With r2SCAN+SOC, we obtain for CdPt$_{2}$Y$_{2}$ (space group C2/m) a calculated energy band gap of 0.0 eV.

Calculations on Sc2CdIn (space group Fm-3m) with r2SCAN yield a mean atomic volume of 22 Å³/atom.

Calculations on platinum digermanide (space group Pnnm) with WC yield a near-Fermi-level density of states (DOS, window half-width ≈ 0.2 eV) of 0.375 states/eV per atom.

With vdW-DF-cx, we obtain for Sn4Ge7Pb (space group P3m1) a near-Fermi-level density of states (DOS, window half-width ≈ 0.4 eV) of 0.156 states/eV per atom.

Calculations on YNbO4 (space group C2/m) with optPBE-vdW yield a conduction-band effective mass of 1.24 m_0.

With PET-OMat-S (machine-learned potential), we obtain for Mg2NbO3 (space group C2/m) a highest Γ-point phonon frequency of the simulation cell of 527.8 1/cm.

With PBEsol, we obtain for CIn$_{2}$O (space group I$\bar{4}$2d) an incompressibility of 113 GPa.

With vdW-DF2, we obtain for Ba$_{3}$Lu$_{2}$O$_{6}$ (space group I4/mmm) a mean atomic volume of 19 Å³/atom.

With MS-B86bl, we obtain for CaGa4 (space group I4/mmm) a formation energy from the elements of -0.4 eV/atom.

Calculations on AlAs$_{6}$GaIn$_{4}$ (space group P3m1) with PET-OMAD-S+D3(BJ) (machine-learned potential) yield an incompressibility of 63 GPa.

With SOGGA, we obtain for Mg$_{4}$PbS$_{2}$Se$_{2}$Te (space group Cm) a formation energy from the elements of -1.0 eV/atom.

Calculations on Li$_{4}$N$_{2}$Zn (space group R$\bar{3}$m) with WC yield a calculated E$_{g}$^dir of 1.993 eV.

Calculations on CaHO$_{2}$V (space group P4/mmm) with BLYP (remark: not the ground state; doubtful) yield a mean atomic volume of 11 Å³/atom.

Calculations on InLi$_{2}$S$_{3}$SeY (space group Pm) with GW (G0W0@r2SCAN) yield a calculated energy band gap of 2.1 eV.

Calculations on Ca3MgC8 (space group Immm) with r2SCAN yield a theoretical density of 2.063 g cm⁻³, a mean distance to the closest neighbouring atom of 1.641 angstrom, a length of lattice vector a of 5.937 angstrom, a unit-cell edge length b of 6.258 angstrom, a unit-cell parameter c of 10.43 angstrom and a mean separation ⟨d⟩ between magnesium and its 2 closest neighbors of 2.341 angstrom.

Calculations on Al2RuGa3 (space group R-3m) (on the lattice of Mg2RuGa3) with PBEsol yield a near-Fermi-level density of states (DOS, window half-width ≈ 0.2 eV) of 0.552 states/eV per atom, a direction-averaged Drude plasma frequency of 4.797 eV, an ab-plane unscreened plasma frequency of 5.202 eV, an unscreened plasma frequency along c of 3.862 eV, a direction-averaged ρλ of 11.18 10⁻¹⁶ Ω m² and a bulk resistivity × MFP, basal plane of 9.648 10⁻¹⁶ Ω m².